First-principles data

r2SCAN meta-GGA run on BLiSi (space group F-43m, cubic) finished: κL anisotropy (max/min) at 300 K from the r²SCAN phonon BTE = 1.00, smallest eigenvalue of the κL tensor at 300 K (r2SCAN-BTE) = 44.47 W/mK, r2SCAN Boltzmann-equation mean phonon linewidth relative to frequency at 300 K = 0.9 %, lattice contribution to the thermal conductivity at 300 K, maximized over direction (Boltzmann equation, r2SCAN functional) = 44.47 W/mK, phonon mean free path at 50% cumulative lattice thermal conductivity at 300 K (BTE, r2SCAN) = 82.0 nm, isotropic average of the lattice thermal conductivity tensor at 300 K without isotopic disorder (phonon Boltzmann equation, r2SCAN meta-GGA) = 47.79 W/mK